Calculations on V_O near the interface of an amorphous Al2O3 layer on bixbyite In2O3(001) (5.2 Å into the amorphous Al2O3 from interface 1, total charge +1, reaction: H in the O vacancy → the vacancy + H on a nearby anion) with HSE06 + transition-state theory with a kT/h prefactor (remark: one path at one site in one model; may include a change elsewhere in the stack; not checked against measurements) yield a log10 of the zero-point-energy-corrected forward reaction frequency in Hz (s⁻¹) at 125 °C of -16.7 and a log10 of the zero-point-energy-corrected forward reaction frequency in Hz (s⁻¹) at 400 °C of -4.4. With HSE06 + transition-state theory with a kT/h prefactor, we obtain for a Si dangling bond back-bonded to three O atoms near the interface of SiO2 on Si0.5Ge0.5(001) strained to Si (3.6 Å into the amorphous SiO2 from interface 2, total charge 0, reaction: Si• + HF → Si-F + H) (remark: one path at one site in one model; the released atom ends up bonded, not free; not checked against measurements) a log10 of the zero-point-energy-corrected forward reaction frequency in Hz (s⁻¹) at 125 °C of 1.4 and a log10 of the zero-point-energy-corrected forward reaction frequency in Hz (s⁻¹) at 400 °C of 6.3. With HSE06+D3(BJ) + transition-state theory with a kT/h prefactor, we obtain for a regular B-N bond near the interface of h-BN on monolayer WSe2 (1.9 Å into the h-BN from interface 1, total charge 0, reaction: among the atoms of B-N + H2, a step that breaks H-H and forms B-H and N-H) (remark: one path at one site in one model; a more direct path may be much lower; may include a change elsewhere in the stack; not checked against measurements) a log10 of the zero-point-energy-corrected forward reaction frequency in Hz (s⁻¹) at 125 °C of -10.2, a log10 of the zero-point-energy-corrected forward reaction frequency in Hz (s⁻¹) at 400 °C of -0.5, a zero-point-corrected log10 of the reverse reaction rate in s⁻¹ at 125 °C of 8.4 and a zero-point-corrected log10 of the reverse reaction rate in s⁻¹ at 400 °C of 10.5. With HISS + transition-state theory with a kT/h prefactor, we obtain for a Si dangling bond (backed by two O and one Si) near the interface of SiO2 on Si(110) (1.4 Å into the amorphous SiO2 from interface 1, total charge 0, reaction: Si-H + HF → Si-F + H2) (remark: one path at one site in one model; not checked against measurements) a log10 of the zero-point-energy-corrected forward reaction frequency in Hz (s⁻¹) at 125 °C of -6.4 and a log10 of the zero-point-energy-corrected forward reaction frequency in Hz (s⁻¹) at 400 °C of 1.7. With HSE06 + transition-state theory with a kT/h prefactor, we obtain for V_N near the Si3N4/Si(001) interface (0.1 Å into the Si from interface 1, total charge +2, reaction: H in the N vacancy → the vacancy + H on a nearby anion) (remark: one path at one site in one model; not checked against measurements) a log10 of the zero-point-energy-corrected forward reaction frequency in Hz (s⁻¹) at 125 °C of -16.4 and a log10 of the zero-point-energy-corrected forward reaction frequency in Hz (s⁻¹) at 400 °C of -4.2. Calculations on an unsaturated bond on a C atom bonded to three Si atoms, close to the interface of SiO2 on the polar faces of 4H-SiC, model 4 (0.8 Å into the 4H-SiC from interface 2, the C face, (000-1), of 4H-SiC against SiO2, total charge 0, reaction: C• + H2 → C-H + H) with LC-ωPBE + transition-state theory with a kT/h prefactor (remark: one path at one site in one model; the same calculation in HSE06 missed its lab check) yield a log10 of the zero-point-energy-corrected forward reaction frequency in Hz (s⁻¹) at 125 °C of 8.6, a log10 of the zero-point-energy-corrected forward reaction frequency in Hz (s⁻¹) at 400 °C of 10.6, a zero-point-corrected log10 of the reverse reaction rate in s⁻¹ at 125 °C of 7.3 and a zero-point-corrected log10 of the reverse reaction rate in s⁻¹ at 400 °C of 9.9. Calculations on three-coordinated Si defect (2 × Si, 1 × O neighbors) near the interface of Si(001) with a SiO2/Hf0.5Zr0.5O2 stack, SiO2 next to the Si (0.5 Å into the Si from interface 4, the lower (001) face of Si against SiO2, total charge 0, reaction: Si• + H2 → Si-H + H) with HISS + transition-state theory with a kT/h prefactor (remark: one path at one site in one model; the released atom ends up bonded, not free; the same calculation in HSE06 missed its lab check) yield a log10 of the zero-point-energy-corrected forward reaction frequency in Hz (s⁻¹) at 125 °C of 2.2, a log10 of the zero-point-energy-corrected forward reaction frequency in Hz (s⁻¹) at 400 °C of 6.8, a zero-point-corrected log10 of the reverse reaction rate in s⁻¹ at 125 °C of -3.1 and a zero-point-corrected log10 of the reverse reaction rate in s⁻¹ at 400 °C of 3.6. With r2SCAN + transition-state theory with a kT/h prefactor, we obtain for oxygen atom at a regular site near the amorphous Al2O3/amorphous InGaZnO4 interface (2.4 Å into the amorphous InGaZnO4 from interface 1, total charge +1, reaction: O-H → H on another O, sought towards the channel's middle) (remark: one path at one site in one model; may include a change elsewhere in the stack; an end point may not be fully relaxed; not checked against measurements) a log10 of the zero-point-energy-corrected forward reaction frequency in Hz (s⁻¹) at 125 °C of 10.9 and a log10 of the zero-point-energy-corrected forward reaction frequency in Hz (s⁻¹) at 400 °C of 12.0. Calculations on an In dangling bond (backed by two As and one O) near the interface of HfO2 on In-terminated InAs(001) (0.3 Å into the InAs from interface 1, the upper cation-terminated (001) face of InAs against HfO2, total charge +1, reaction: In-H + H in a bond of the channel → bare In + H2) with HISS + transition-state theory with a kT/h prefactor (remark: one path at one site in one model; the bonds that change differ from those named; not checked against measurements) yield a log10 of the zero-point-energy-corrected forward reaction frequency in Hz (s⁻¹) at 125 °C of 1.5, a log10 of the zero-point-energy-corrected forward reaction frequency in Hz (s⁻¹) at 400 °C of 6.4, a zero-point-corrected log10 of the reverse reaction rate in s⁻¹ at 125 °C of 2.1 and a zero-point-corrected log10 of the reverse reaction rate in s⁻¹ at 400 °C of 6.7. Calculations on a regular Si-O bond near the boundary between an amorphous SiO2 layer and its amorphous InGaZnO4 underlayer (model 2) (0.8 Å into the amorphous SiO2 from interface 2, total charge 0, reaction: Si-O + H2 → Si-H + H-O) with HISS + transition-state theory with a kT/h prefactor (remark: one path at one site in one model; an end point may not be fully relaxed; more than one step, with one saddle converged; the path dips below its start; not checked against measurements) yield a log10 of the zero-point-energy-corrected forward reaction frequency in Hz (s⁻¹) at 125 °C of -11.9 and a log10 of the zero-point-energy-corrected forward reaction frequency in Hz (s⁻¹) at 400 °C of -1.5. With HISS + transition-state theory with a kT/h prefactor, we obtain for a regular Si-O bond near the interface of SiO2 on the polar faces of GaN (1.3 Å into the amorphous SiO2 from interface 1, the Ga face, (0001), of GaN against SiO2, total charge 0, reaction: Si-O + H2O → Si-OH + H-O) (remark: one path at one site in one model; an end point may not be fully relaxed; more than one step, with one saddle converged; not checked against measurements) a log10 of the zero-point-energy-corrected forward reaction frequency in Hz (s⁻¹) at 125 °C of -15.2 and a log10 of the zero-point-energy-corrected forward reaction frequency in Hz (s⁻¹) at 400 °C of -3.5. Calculations on a near-interface Ga dangling bond with three N back-bonds at Al2O3/Al0.25Ga0.75N(0001) (0.9 Å into the Al0.25Ga0.75N from interface 1, the Ga face, (0001), of Al0.25Ga0.75N against Al2O3, total charge 0, reaction: Ga• + H2 → Ga-H + H) with RPBE + transition-state theory with a kT/h prefactor (remark: one path at one site in one model; not checked against measurements) yield a log10 of the zero-point-energy-corrected forward reaction frequency in Hz (s⁻¹) at 125 °C of 6.1 and a log10 of the zero-point-energy-corrected forward reaction frequency in Hz (s⁻¹) at 400 °C of 9.1. Calculations on near-interface oxygen vacancy in a-HfO2/a-In3GaZn2O8 (0.1 Å into the amorphous HfO2 from interface 1, total charge +2, reaction: H in the O vacancy + H on a nearby anion → the vacancy + H2) with r2SCAN + transition-state theory with a kT/h prefactor (remark: one path at one site in one model; not checked against measurements) yield a log10 of the zero-point-energy-corrected forward reaction frequency in Hz (s⁻¹) at 125 °C of 8.4 and a log10 of the zero-point-energy-corrected forward reaction frequency in Hz (s⁻¹) at 400 °C of 10.5. With HISS + transition-state theory with a kT/h prefactor, we obtain for Ge dangling-bond defect of the Ge_2O≡Ge type near the interface of GeO2 on Ge(001) (0.9 Å into the Ge from interface 1, total charge 0, reaction: Ge• + H2 → Ge-H + H) (remark: one path at one site in one model; the released atom ends up bonded, not free; not checked against measurements) a log10 of the zero-point-energy-corrected forward reaction frequency in Hz (s⁻¹) at 125 °C of -1.5 and a log10 of the zero-point-energy-corrected forward reaction frequency in Hz (s⁻¹) at 400 °C of 4.6. Calculations on a dangling bond on an As atom back-bonded to one As, one Ga and one In, near the interface between Al2O3 and In0.5Ga0.5As(001) terminated by As (1.3 Å into the In0.5Ga0.5As from interface 1, the upper As-terminated (001) face of In0.5Ga0.5As against Al2O3, total charge +1, reaction: As-H + H on an anion → bare As + H2) with HSE06 + transition-state theory with a kT/h prefactor (remark: one path at one site in one model; the reactants have a lower arrangement; not checked against measurements) yield a log10 of the zero-point-energy-corrected forward reaction frequency in Hz (s⁻¹) at 125 °C of 3.4 and a log10 of the zero-point-energy-corrected forward reaction frequency in Hz (s⁻¹) at 400 °C of 7.5. With HSE06 + transition-state theory with a kT/h prefactor, we obtain for an N dangling bond (backed by three Ga) near the interface of Al2O3 on GaN(0001) (1.1 Å into the GaN from interface 2, the N face, (000-1), of GaN against Al2O3, total charge +1, reaction: among the atoms of N-H + H on an anion, a step that breaks N-H, Al-O, Al-O, Al-O and O-H and forms N-H, Al-O, O-Al, Al-O and O-H) (remark: one path at one site in one model; a more direct path may be much lower; not checked against measurements) a log10 of the zero-point-energy-corrected forward reaction frequency in Hz (s⁻¹) at 125 °C of 2.4, a log10 of the zero-point-energy-corrected forward reaction frequency in Hz (s⁻¹) at 400 °C of 6.9, a zero-point-corrected log10 of the reverse reaction rate in s⁻¹ at 125 °C of -0.8 and a zero-point-corrected log10 of the reverse reaction rate in s⁻¹ at 400 °C of 5.1.